First-principles data

Within transition-state theory on rev-vdW-DF2//r²SCAN+rVV10 (no better than guessing on published processes), the initial uptake of bis(cyclopentadienyl)ruthenium after the inhibitor acetic acid (100 Pa; a layer with a one-molecule gap in each cell wherever it stays) on bare TiN(100) compared with a-Si3N4 terminated by 4.3 NH2 and 4.3 NH groups per nm² (under 10 Pa of precursor) (remark: this method missed its lab check on sticking probabilities; first steps on ideal surfaces, not a film's selectivity; one patch of a glass that a learned potential made; the slab has a lower form; this approach missed its lab check on selectivity; uptake on TiN(100) is rough) is found to have a log₁₀ of the uptake selectivity ratio, TiN(100) over Si3N4, at 150 °C of 24.2, a log₁₀ of the uptake selectivity ratio, TiN(100) over Si3N4, at 250 °C of 20.0 and a log₁₀ of the uptake selectivity ratio, TiN(100) over Si3N4, at 350 °C of 17.1.